DFT results

With r²SCAN, we obtain for InLi5Se4 (space group No. 11) an ε_∞ (r2SCAN) of 5.02.
With r²SCAN, we obtain for BiLaBa2O6 (space group No. 12) an ε_∞ (r2SCAN) of 4.45.
Calculations on KLiS2O7 (space group P-1) with r²SCAN yield an ε_∞ (r2SCAN) of 2.31.
Calculations on Al22Mg7O40 (space group No. 8) with r²SCAN yield an ε_∞ (r2SCAN) of 2.95.